4H-SiC, defect pair of Si-site vanadium and F at an interstitial site, 4H polytype, charge +1, spin 1/2, on the quasi-cubic site of Si, about C1 symmetry, nucleus: C with 3 Si at 1.87 to 1.88 Å and 1 V at 1.91 Å, 1.91 Å from the atom with the most spin by HSE06 => smallest-magnitude principal component of the carbon-13 HFC tensor -14.5 MHz, ¹³C hyperfine tensor eigenvalue with the second-largest absolute value -15.5 MHz, A(¹³C) principal value (largest in magnitude) -21.5 MHz, core-polarization contribution to the ¹³C isotropic hyperfine coupling constant 6.12 MHz
C (space group Fd-3m, cubic), vanadium substitutional, charge 0, spin 1/2, about D2d symmetry, nucleus: C with 4 C at 1.54 to 1.56 Å, 2.96 Å from the atom with the most spin, mean of 8 alike by HSE06 => smallest-magnitude principal component of the carbon-13 HFC tensor -0.62 MHz, ¹³C hyperfine tensor eigenvalue with the second-largest absolute value -0.83 MHz, A(¹³C) principal value (largest in magnitude) 1.73 MHz, core-polarization contribution to the ¹³C isotropic hyperfine coupling constant 0.12 MHz